DFT results

Formula & Symmetry & System & Method & Proportion of lattice thermal conductivity due to interband phonon tunnelling at room temperature (Boltzmann transport, HSE06, modified mass for one element) [%] & Proportion of heat-carrying phonon scattering due to 4-phonon interactions at room temperature (Peierls-Boltzmann equation, HSE06 hybrid functional, one element assigned a different mass) [%] & Phonon mean free path at 50% cumulative lattice thermal conductivity at room temperature (BTE, HSE06, one element's mass changed) [nm] & κ$_{lat}$(300 K) along the a axis from the BTE with HSE06 force constants and mass substitution on one element [W/mK] & HSE06 phonon thermal conductivity in the b direction at room temperature from Boltzmann transport theory with one element's mass artificially altered [W/mK] & c-axis κ$_L$ at room temperature (HSE06, phonon BTE, one element's mass modified) [W/mK] \\
\hline
B1 MgO & - & temperature: 300, mass of: O, mass: 1.0 & Boltzmann equation in the hybrid HSE06, with O's mass set to 1 & 0.00 & 6.0 & 93.9 & 92.92 & 92.92 & 92.92 \\
As$_2$Rh & #14 & temperature: 300, grain: 20, mass of: As, mass: 28.1 & Boltzmann equation in the hybrid HSE06, with As's mass set to 28.1 & 0.23 & 1.7 & 222.3 & 40.54 & 49.13 & 44.76 \\
AlCuTe$_2$ & #122 & temperature: 300, mass of: Al, mass: 150.0 & Boltzmann equation in the hybrid HSE06, with Al's mass set to 150 & 1.29 & 14.2 & 137.8 & 7.80 & 7.80 & 8.82 \\
BeGeP2 & I-42d & temperature: 300, mass of: Be, mass: 112.4 & Boltzmann equation in the hybrid HSE06, with Be's mass set to 112.4 & 0.30 & 6.6 & 343.5 & 47.23 & 47.23 & 46.56 \\